Ge₃C (P3m1, No. 156), -2.4% biaxial strain in the (10-10) plane, other dimensions held by HSE => DOS near E_F (about ±0.2 eV) 0.101 states/eV per atom